DFT results

Q: What does PET-OMAD-S+D3(BJ) (machine-learned potential) give for Sc2Bi2Sb2Se9 (Cm)?
A: The B0 is 42 GPa.

Q: What does MACE-MPA-0 (machine-learned potential) give for TaCo3Al2 (P4/mmm)?
A: The B0 is 196 GPa.

Q: What does PET-MAD-S 1.6 (machine-learned potential) give for YHg2Al2 (I4/mmm)?
A: The B0 is 90 GPa.

Q: What does DFT-HSE06 give for TiTaNbCo (F-43m) (remark: doubtful: a missing or small moment may come from starting with too little spin, or none)?
A: The B0 is 183 GPa.

Q: What does MACE-MPA-0 (machine-learned potential) give for NaErTe2 (R-3m)?
A: The B0 is 29 GPa.

Task: estimate the SevenNet-0 (machine-learned potential) result for Sb4N6O (Pnnm).
Answer: B0 49 GPa

Task: estimate the PET-MAD-S 1.6 (machine-learned potential) result for Tl2Te5 (C2/m).
Answer: B0 19 GPa

Task: estimate the DFT-PBEsol result for Y2Sc2BiS3 (Cmmm).
Answer: B0 89 GPa

Task: estimate the MACE-MPA-0 (machine-learned potential) result for Ag5Pt4Ni (Pmmm).
Answer: B0 133 GPa

Task: estimate the DFT-PBEsol result for Ag2Cu7 (P-31m).
Answer: B0 152 GPa

Q: What does MACE-MPA-0 (machine-learned potential) give for IrCuZn6 (Pmm2)?
A: The B0 is 108 GPa.

Q: What does PET-OMAD-S (machine-learned potential) give for PbGe13Si2 (P3m1)?
A: The B0 is 61 GPa.

Task: estimate the MACE-MPA-0 (machine-learned potential) result for Y3Pt3Sn (Cmcm).
Answer: B0 87 GPa

Q: What does DFT-PBEsol give for Cu2Ag (I4/mmm) (on the lattice of Pd2Ag)?
A: The B0 is 61 GPa.

Task: estimate the DFT-PBEsol result for Cu7Ge (Fm-3m).
Answer: B0 155 GPa

Task: estimate the PET-OMat-S (machine-learned potential) result for Zn2SSe (I-42d).
Answer: B0 62 GPa

Task: estimate the DFT-PBEsol result for ScSe4 (P4/mcc).
Answer: B0 41 GPa

Q: What does GFN1-xTB (tight binding) give for PbGe7 (P-4m2)?
A: The B0 is 64 GPa.

Task: estimate the PET-OMat-S (machine-learned potential) result for cubic perovskite KOsO3.
Answer: B0 182 GPa

Q: What does MACE-MPA-0+D3(BJ) (machine-learned potential) give for CsMg4SbAs2 (P4/mmm)?
A: The B0 is 27 GPa.

Q: What does DFT-PBEsol give for BaAg4Sn (F-43m)?
A: The B0 is 72 GPa.

Task: estimate the MACE-MPA-0 (machine-learned potential) result for Cd3MgS2Se2 (R-3m).
Answer: B0 65 GPa

Task: estimate the rVV10 result for C8H6IN (P-1).
Answer: B0 12 GPa

Task: estimate the vdW-DF3-opt2 result for Rb2PbBr2I2 (I4/mmm).
Answer: B0 16 GPa